Calculations on cleavage of Si₂Cl₆* to 2 SiCl₃* on Si-terminated C54-TiSi₂(111) at 8.8 CH₃ nm⁻² precoverage (A = 1.36 nm²) with RPBE//rev-vdW-DF2 (remark: the surface itself rearranges; the layer rearranges into a higher form than its reference, and a lower one may exist; may include a further rebuilding of the surface; only an estimate, as no saddle converged) yield an Ea,app (from the gas-phase reactant) of 7.21 eV. Calculations on the RuCl₄* → RuCl₃* + Cl* reaction on Ru-precovered (16.5 Ru/nm²) RuSi(110) of CsCl type with Ru/Si termination (A = 0.97 nm²) with RPBE//rev-vdW-DF2 (remark: the program warned about an electronic state) yield an Ea,app (from the gas-phase reactant) of -4.87 eV and an ETS(covered) − ETS(clean), both relative to the gas phase of -2.86 eV.